Calculated properties

| Formula | Method | Remark | Result |
|---|---|---|---|
| PtSi(100) (Pnma) deposited on AlN(0001)B (P6_3mc), lattice match 3 | r²SCAN+rVV10 | this method failed a lab check: work of separation | work of interfacial separation 2.68 J/m^2 |
| SrCl2(111) (Fm-3m) deposited on Li2CeP2(0001) (P-3m1) | r²SCAN+rVV10 | - | work of interfacial separation 0.229 J/m^2; shortest interfacial contact distance 2.68 Å; potential step due to the interface dipole 0.129 eV |
| PtSb(10-10) (P6_3/mmc) deposited on SrO(100) (Fm-3m) | r²SCAN+rVV10 | this method failed a lab check: work of separation | work of interfacial separation 0.509 J/m^2 |
| ZnSe(110) (F-43m) deposited on LaGaO3(100) (Pnma) | r²SCAN+rVV10 | - | work of interfacial separation 1.26 J/m^2; shortest interfacial contact distance 1.99 Å; potential step due to the interface dipole 1.33 eV |